amorphous indium-gallium oxide (1:2 In:Ga), O atom (bonded to 2 In and 1 Ga at 1.85 to 2.35 Å), sample 8, generated by quenching, no defect introduced by HSE06 on r2SCAN geometries (remark: such values missed their lab check; a learned potential made the glass) -> C_Q(¹⁷O) 5.61 MHz
amorphous In-Ga oxide (In:Ga = 1:5), O atom (bonded to 1 In and 2 Ga at 1.82 to 2.09 Å), defect-free, quenched sample 6 by HSE06 on r2SCAN geometries (remark: such values missed their lab check; a learned potential made the glass) -> C_Q(¹⁷O) 6.21 MHz
amorphous gallium-zinc oxide (5:1 Ga:Zn), O atom (neighbours Ga at 1.89 Å (which has 4 O), Ga at 1.90 Å (4 O), Ga at 2.02 Å (5 O), Ga at 2.05 Å (5 O); 3.69 Å from the defect) at an O vacancy (charge +2; the missing O was bonded to 3 Ga; nearest metals Ga at 1.8 Å, Ga at 1.9 Å, Ga at 2.6 Å, Ga at 3.2 Å and Ga at 3.3 Å) by r²SCAN (remark: such values missed their lab check; a learned potential made the glass; includes a lasting rearrangement of the glass) -> C_Q(¹⁷O) -3.11 MHz, quadrupolar asymmetry parameter η<sub>Q</sub> 0.57
amorphous InGaZnO_x (In/Ga/Zn molar ratio 5/1/6), O atom (bonded to 2 In and 2 Zn; 2.98 Å from the defect) at an O vacancy holding two H (charge +2; as one H on metal and a hydroxyl; the missing O was bonded to 4 Zn; nearest metals Zn at 1.9 Å, Zn at 1.9 Å, Zn at 2.0 Å, Zn at 2.0 Å and Ga at 3.6 Å) by LAK on r2SCAN geometries (remark: such values missed their lab check; a learned potential made the glass) -> C_Q(¹⁷O) -1.67 MHz
amorphous indium-zinc oxide (5:1 In:Zn), O atom (bonded to 4 In; 3.55 Å from the defect) at an O vacancy (charge +2; the missing O was bonded to 3 In and 1 Zn; nearest metals In at 2.2 Å, In at 2.3 Å, Zn at 2.7 Å, In at 2.7 Å and In at 3.4 Å) by LAK on r2SCAN geometries (remark: such values missed their lab check; a learned potential made the glass; the sign means little, as η is near 1) -> C_Q(¹⁷O) -0.73 MHz
In<sub>2</sub>O<sub>3</sub> in the amorphous phase, O atom (of a hydroxyl; neighbours In at 2.19 Å (which has 6 O), In at 2.27 Å (6 O), In at 2.29 Å (5 O); H at 0.973 Å; 0.97 Å from the defect) at interstitial H (charge -1; as a hydroxyl; nearest metals In at 2.6 Å, In at 2.7 Å, In at 2.7 Å, In at 2.9 Å and In at 3.5 Å) by LAK on r2SCAN geometries (remark: such values missed their lab check; a learned potential made the glass; it may ionize in a larger cell; metals trap two of the electrons, and in HSE06 such forms are almost never as stable as charge +1; includes a lasting rearrangement of the glass) -> C_Q(¹⁷O) -5.98 MHz, quadrupolar asymmetry parameter η<sub>Q</sub> 0.17
amorphous indium-zinc oxide (2:1 In:Zn), O atom (bonded to 2 In and 1 Zn; to 3 In and 1 Zn without the defect; 2.39 Å from the defect) at an O vacancy holding one H (charge +1; as H on metal; the missing O was bonded to 3 In and 1 Zn; nearest metals In at 2.3 Å, In at 2.4 Å, In at 2.4 Å, Zn at 2.7 Å and In at 2.9 Å) by LAK on r2SCAN geometries (remark: such values missed their lab check; a learned potential made the glass; the structure isn't a minimum in HSE06; includes a lasting rearrangement of the glass) -> C_Q(¹⁷O) 4.35 MHz
amorphous InGaZnO_x (In/Ga/Zn molar ratio 3/1/1), O atom (bonded to 2 Ga and 1 Zn; 2.77 Å from the defect) at an O vacancy holding two H (charge 0; as two H on metals; the missing O was bonded to 4 In; nearest metals In at 2.1 Å, In at 2.2 Å, In at 2.4 Å, In at 2.6 Å and In at 3.8 Å) by LAK on r2SCAN geometries (remark: such values missed their lab check; a learned potential made the glass; the structure isn't a minimum in HSE06) -> C_Q(¹⁷O) 3.66 MHz